Simulation summary

| Compound | Symmetry | Case | Method | Result | lab value |
|---|---|---|---|---|---|
| InGaAl2N4 | Cm | - | PBE0@PBE | computed smallest valence-to-conduction band gap at the same k-point 3.578 eV | - |
| C49 HfGe2 | - | (001) slab, d_slab = 9.4 Å | DFT (PBEsol) | work function 4.3 eV | - |
| TaS2 | R-3m | - | PBE+D3(BJ) | cell parameter a 3.328 Å; length of lattice vector c 35.20 Å; mass density 7.233 g cm⁻³; average nearest-neighbor distance ⟨dNN⟩ 2.466 Å; mean layer spacing 5.866 Å | a = 3.335, c = 35.85 Å (6R); TaS2 (phase not stated): density = 6.86 g/cm³ |
| ordered Hf0.5Ti0.5SSe | P2/m | 2D sheet, 3-layer | PBE+D3(BJ) | energy of cleavage 0.5 J/m2 | - |